Calculated properties

BaPtAu4 intermetallic (Cmmm) / PET-OMat-S (machine-learned potential) / energy of formation: -0.50 eV per atom
NaLaOSe (P4/nmm) / HSE06 / energy of formation: -2.47 eV per atom